{"compound": "(NH2 + H)/AlN(10-10) at full coverage (one NH2 atop each surface Al, one H atop each surface N)", "system": "band of the Hf-N stretch of N bonded to two C and Hf (mixed with the rock of CH3 bonded to N; 2 modes per cell) at the reacting site after the step N-H* + Hf(NMe2)4 → N-Hf(NMe2)3* + HNMe2, 0.9 nm² cell", "method": "r²SCAN+rVV10", "remark": "not checked against measurements; noisy force constants; the product may have lower forms", "integrated IR absorption intensity per cell, polarised along the surface normal [km/mol]": 7.1}
{"compound": "HfF4(-111)", "system": "reaction Hf* + 4 F* + 3 Hacac(g) → Hf vacancy + HfF(acac)3(g) + 3 HF(g) at a top Hf atom (originally bonded to 6 F), 1.78 nm² cell", "method": "rev-vdW-DF2//r²SCAN+rVV10", "remark": "r2SCAN+rVV10 missed its lab check on which materials etch", "overall reaction energy per removed atom [eV]": 2.36}